{"formula": "Al3Nb", "sg": "I4/mmm, No. 139", "case": "He at a vacancy trap on the Al sublattice, energetically preferred site on the aluminum sublattice, helium adjacent to 4 Nb and 8 Al", "xc": "r2SCAN", "minimum He-Nb distance [angstrom]": 2.76, "minimum He-Al distance [angstrom]": 2.86, "d(He–V_Al) with the vacancy at the nearest ideal Al site [angstrom]": 0.00}